Simulation summary

Q: What does r2SCAN meta-GGA give for ordered Mg<sub>0.375</sub>Zn<sub>0.625</sub>O (space group Pm) (Pm atomic arrangement with 42% mixed pairs) (remark: doubtful: it includes the strain energy of another functional's geometry)?
A: The energy relative to the Pm order with 46% unlike pairs is 0.547 meV/atom.

Q: What does r2SCAN meta-GGA give for Cd8Se3Te5 (space group Pm) (Pm order with 50% unlike pairs)?
A: The energy relative to the Pm order with 46% unlike pairs is -4.593 meV/atom.